Simulation summary

1. Zn5Cu4Ba2 [C2/m], (100)-oriented surface, slab thickness = 5.1 Å: SevenNet-l3i5 (machine-learned potential) surface energy σ 0.64 J/m2
2. RuCoYGe2 [I-4m2], (100)-oriented surface, slab thickness = 6.1 Å: r2SCAN (remark: doubtful: it includes the strain energy of another functional's geometry) surface energy σ 2.03 J/m2